First-principles data

| Crystal | Method | Remark | Maximum zone-center phonon frequency (no LO-TO splitting) [cm-1] |
|---|---|---|---|
| trigonal magnesium arsenide | LDA | without LO-TO splitting | 297 |